First-principles data

* the aqueous cleavage of the Si-H bond of SiF3-H by F⁻ with NH4⁺, 3 further explicit waters, etchant at 1 mol/L, its parts already together, associative path: ωB97M-V/SMD//B3LYP-D4 (remark: this method missed its lab check; no saddle was found, so a constrained structure stands in for it; in ωB97M-V/SMD it lies below a neighboring minimum, so is no barrier from that side) Gibbs energy of the first transition state relative to the separated reactants (Si-F forms, 25 °C) 27.5 kJ/mol
* interstitial Co in amorphous SrTiO3, charge +2, mean over cells: DD-PBE0 on r2SCAN geometries (remark: not checked against measurements; a learned potential made the glass) barrier to migrate 10 Å from its lowest site 2.19 eV
* rhombohedral AlLaO3 in R-3c, rhombohedral, N(O)–Si(Al) center, charge +4, C1 symmetry, local vibrational mode: the 2nd highest of 5 found about its light atoms: r²SCAN (remark: its lab check passed, but had no case like this) harmonic wavenumber 1024 cm-1, harmonic wavenumber (³⁰Si in place of ²⁸Si at the defect's Si) 1011 cm-1
* Zr(NMe2)4 adsorbed on fluorinated bixbyite In2O3(111), with 3.4 bridging F per nm², coverage 0.56 per nm², intact: RPBE-D3//r2SCAN+rVV10 (remark: not checked against measurements; a bond of the surface opens) adsorption energy (negative if bound) -2.36 eV
* the reaction CH3CH2I* → C2H5* + I* on Rh(111) precovered with 2.5 Me-amd per nm², 1.57 nm² cell, Me-amd: N,N'-dimethylacetamidinate: RPBE//rev-vdW-DF2 (remark: the reactant is unbound in this method, so this means little) activation barrier from the adsorbed reactant 0.85 eV
* Si(001) with an overlayer of SiO2 (model 3), O atom (bonded to 2 Si at 1.65 to 1.68 Å with an angle of 129°; 4.0 Å from the defect's centre; 0.1 Å into the Si from the interface) at a Si vacancy (charge -2; 3.4 Å into the Si from the interface) in a stack: r2SCAN ΔSCF on HSE06 geometries (remark: atoms' shifts narrowly missed their lab check; one small model of the interface) core-level O 1s binding-energy shift (relative to the same atom without the defect) -1.21 eV
* clean Au(111) surface after uptake of 27.5 O atoms/nm², 0.87 nm² cell: r2SCAN+rVV10 (remark: a rebuilt layer, which a real surface needn't reach; from a provisional projection) mean ICOHP of the intact back bonds to Au before the modification (surface Au bonded to 4 O of the added atoms) -0.70 eV, mean ICOHP of the intact back bonds to Au after the modification (surface Au bonded to 4 O of the added atoms) -0.10 eV
* near-interface H interstitial in GeO2/Ge(111), 1.2 Å into the amorphous GeO2 from interface 1, bonded to 1 O at charge +1, bonded to 1 O at charge -1, Fermi level at the VBM of Ge, against H2 molecules: HSE06 (remark: one site in one model; not checked against measurements) formation energy (charge +1) -0.15 eV